DFT results

With SevenNet-0+D3(BJ) (machine-learned potential), we obtain for HfZr2SiO8 (Pmm2) a formation energy of -3.02 eV per atom.
With vdW-DF-C09, we obtain for HfO6Sr2Ta (C2/m) a formation energy of -3.47 eV per atom.
With DFT (PBE), we obtain for Al5P4As (I-4m2) a formation energy of -0.60 eV per atom.
Calculations on HgPbS2 (I4/mcm) with DFT (PBE) yield a formation energy of -0.18 eV per atom.
Calculations on a sheet of As2O3 with PBE+D3 (remark: doubtful: it includes the strain energy of another functional's geometry) yield a formation energy of -1.10 eV per atom.
With DFT (LDA), we obtain for Al2B4N3P3 (Amm2) a formation energy of -0.41 eV per atom.
Calculations on LaO6Sr2Zr (Fm-3m) with DFT (r2SCAN) yield a formation energy of -3.08 eV per atom.
Calculations on BaBiNaO6Zr (P4/nmm) with DFT (PBE) yield a formation energy of -2.20 eV per atom.
With DFT (PBEsol), we obtain for Cd2MgS4Zn (P3m1) a formation energy of -0.85 eV per atom.
With DFT (PBE), we obtain for CdZn2Te3 (Cm) (Cm order with 50% unlike pairs) a formation energy of -0.45 eV per atom.
Calculations on GeP8Si3Sn2 (Pm) with PET-MAD-S 1.6 (machine-learned potential) yield a formation energy of 0.10 eV per atom.
Calculations on In2STe (Ama2) with DFT (LDA) yield a formation energy of -0.35 eV per atom.
With DFT (r2SCAN), we obtain for Cr3MnSe4 (P2/m) (remark: not the ground state; doubtful: it includes the strain energy of another functional's geometry) a formation energy of -0.65 eV per atom.
Calculations on Ge2PdRu (P2_1) with PET-OMat-S (machine-learned potential) yield a formation energy of -0.32 eV per atom.
Calculations on CTaW (P3m1) with DFT (r2SCAN) (remark: doubtful: it includes the strain energy of another functional's geometry) yield a formation energy of -0.38 eV per atom.
With DFT (PBE), we obtain for CMo (P6_3mc) (remark: doubtful: it includes the strain energy of another functional's geometry) a formation energy of 0.12 eV per atom. In the lab, CMo (phase not stated) shows a formation enthalpy of -8.368 kJ/mol (298 K).